Calculations on Pd<sub>6</sub>TeS<sub>5</sub> (R32) with PET-OMAD-S (machine-learned potential) (remark: doubtful: the cell and its end members may not have kept one structure) yield an excess enthalpy over a mechanical mixture of P63/mmc PdTe and P63/mmc PdS of 35.70 meV/atom.